Simulation summary

With r2SCAN+rVV10, we obtain for the reaction EtSH → SEt* + H* (by S-H scission, opening one of the surface's Si-O bonds; EtSH = ethanethiol) on methylated amorphous SiO2 with 2.8 × 10¹⁴ Si-CH3/cm² and 1.4 × 10¹⁴ OH/cm² (SiOCH model) (1.45 nm² cell) (remark: one patch of a glass that a learned potential made; the slab may have a lower form) a Bader net atomic charge of the reacting Si at the saddle point of 3.26 e, a Bader net atomic charge of the reacting O at the saddle point of -1.56 e, a Bader net atomic charge of the reacting S at the saddle point of -0.60 e and a Bader net atomic charge of the reacting H at the saddle point of 0.43 e.